Simulation summary

r2SCAN+rVV10 gives KCrTe2 (space group R-3m) a magnetic moment per atom of 0.75 μB/atom.